Simulation summary

DFT-r2SCAN predicts that the (100) surface of GdCuOSe in P4/nmm (5.8 Å film) has a largest spin moment on one atom of 6.756 μB.

PET-OMat-S (machine-learned potential) gives Ca1 Mg5 Zn2 in Immm (remark: doubtful: it relaxed to a cell whose proportions differ from the given one's by over 8%) a volume of 23.0 Å³/atom.

PBEsol+DMFT gives Al3 Ga1 Mn4 Nb4 Ru4 in P-43m a largest lasting moment of a d shell in the paramagnet of 1.118 μB, a largest instantaneous moment of a d shell of 2.180 μB and a mass enhancement of the quasiparticles of 1.856.

DFT (LDA) gives C4 Ge5 Si1 in Cm an energy of formation of 0.42 eV/atom.

DFT-HSE06 predicts that WPO5 in C2/c has a density of states within about 0.4 eV of the Fermi level of 0.258 states/eV per atom.

HLE17 gives the neutral Ca vacancy (next to 7 Cu) in Al1 Ca4 Cu3 in Pmm2 (32-atom simulation cell) a density of states within about 0.4 eV of the Fermi level of 0.689 states/eV per atom.

DFT-PBEsol gives the (010) surface of Li1 Na3 O5 W1 in P-1 (11.4 Å thick layer) a surface energy of 0.78 J/m2.

DFT-PBEsol gives La8As5S3 in R-3m an energy of formation of -1.83 eV/atom.

DFT-HSE06 predicts that a (100) film of V5GaAl2 (about 9 Å thick ({110} on the underlying tetragonal axes)) has a work function of 4.55 eV.

SCAN predicts that neutral antisite S on the Se sublattice in Cd2 S1 Se1 in P-4m2 (32-atom simulation cell) has a calculated widest gap near the Fermi level of 1.122 eV and a calculated gap between filled and empty levels of 1.122 eV.

r²SCAN+SOC predicts that a Bi substitutional on Sn (site 2 of 3) in Ir1 La2 Sn8 in Cmmm (on 1 of 24 sublattice sites) has a density of states within about 0.4 eV of the Fermi level of 0.429 states/eV per atom.

r²SCAN+SOC predicts that a neutral Pt-on-Mg antisite in MgTiPt6 in P4/mmm (32-atom cell) has a density of states within about 0.4 eV of the Fermi level of 0.693 states/eV per atom.